crystal	symmetry	case	theory	density of states within about 0.2 eV of the Fermi energy [states/eV per atom]
NiCu5	C2/m	(100) surface, 11.4 Å film	DFT (PBE)	0.445
copper	Fm$\bar{3}$m	(001) slab, 14.3 Å slab	PBE+D3(BJ)	0.281